| crystal | symmetry | case | method | result |
|---|---|---|---|---|
| WReS4 | Pmmn | - | HSE06 | density of states within about 0.4 eV of the Fermi level 0.312 states/eV per atom |
| ferroelectric LiNbO3 | R3c | In substituting for Nb, 1 in 8 | HSE06 | lattice constant a 5.139 Å; lattice constant c 14.07 Å; mean distance from the doped site to its 6 nearest neighbours 2.121 Å; change in volume per atom 1.871 % |
| BaLaS2F(100) | P4/nmm | 6.3 Å film | HSEsol | calculated band gap 1.18 eV |
| β-PbO2(100) | - | 7.5 Å film | r2SCAN | surface energy 0.95 J/m2 |
| La2Pd2Sn | P4/mbm | - | PBEsol | volume 23.8 Å³/atom |
| PtGaSi | F-43m | neutral silicon-on-gallium antisite defect (Si_Ga), 48-atom cell, from the pure elements | r2SCAN | formation energy -0.02 eV |
| In4Sn4Bi3Sb | P3m1 | - | HSE06 | calculated band gap 0.00 eV |
| MgAuSb | I-4m2 | neutral vacancy on the magnesium sublattice (V_Mg), under -2% of biaxial strain in the (001) plane, 24-atom cell | OFR2 | density of states within about 0.4 eV of the Fermi level 0.171 states/eV per atom |
| SrCa3Rh(001) | P-1 | 21.1 Å film | SCAN+rVV10 | calculated band gap 0.00 eV |
| LiCaCoH6(110) | F-43m | 7.1 Å film | TASK | calculated smallest direct gap 2.632 eV |
| MgTa2Pd9 | P4/mmm | neutral tantalum-on-palladium antisite defect (Ta_Pd) (site 3 of 4), 24-atom cell | HSE12s | density of states within about 0.4 eV of the Fermi level 0.288 states/eV per atom |
| SnGe4(101) | I41/a | 9.9 Å film, hydrogen-capped | PBEsol+D3(BJ) | electron affinity 3.65 eV |